Calculated properties

* BaLaCoTaO6 [Cm, #8]: r2SCAN+U shifted to the HSE06 gap direct absorption edge (α = 1 μm⁻¹) 4.34 eV, calculated absorption onset relative to the band gap 0.33 eV, direct absorption edge (α = 10 μm⁻¹) 5.09 eV, α_dir(589 nm) 0.00 per μm, η_max of an ideal 0.5 μm thick solar cell (direct transitions only) 0.0 %
* Sr6Ag3Fe5O10Se4 [C222]: r²SCAN plasma frequency ω_p 0.32 eV, root mean square (RMS) electron velocity on the Fermi surface 0.52 ×10⁵ m/s, λ × ρ_0 323 ×10⁻¹⁶ Ω m², ħω_p,min 0.15 eV, maximum plasma energy ħω_p 0.39 eV, ρ_0λ along the best axis 231 ×10⁻¹⁶ Ω m²
* MgMnRh2C [P4/mmm, #123]: r²SCAN absorption cross section per unit volume of a small sphere in water from 400 to 700 nm 14 μm²/μm³, absorption cross section per unit volume of a small sphere in water from 700 to 1350 nm 5.2 μm²/μm³
* TaRuRhPd [Pmmm, #47]: r²SCAN elastic constant C11 395 GPa, elastic constant C12 228 GPa, elastic constant C13 209 GPa, elastic constant C22 413 GPa, elastic constant C23 178 GPa, elastic constant C33 424 GPa
* ordered MoTe1.5Se0.5 [P3m1, #156]: r2SCAN+rVV10 ΔE_f -0.40 eV atom⁻¹
* KAl9O14 [P21/c, #14]: r2SCAN+SOC spin splitting of the valence band 0.00 meV, valence-band linear Rashba/Dresselhaus spin-splitting coefficient 0.00 eV Å, SOC-induced conduction-band spin splitting 0.00 meV, coefficient α of the linear-in-k spin splitting in the conduction band 0.00 eV Å
* Ni5Ir3 [Cmmm, #65]: r²SCAN (ρλ)_max (worst transport axis) 7.76 ×10⁻¹⁶ Ω m², charge-current spin polarization P_j -18 %
* SrAl2SiO3N2 [P212121, #19]: r2SCAN shifted to the HSE06 gap refractive index extrapolated to infinite wavelength 1.78, ion-clamped dielectric constant 3.17, index of refraction n for 589 nm light 1.80, birefringence Δn at long wavelengths 0.011, Δn(589 nm) 0.011, Abbe value 51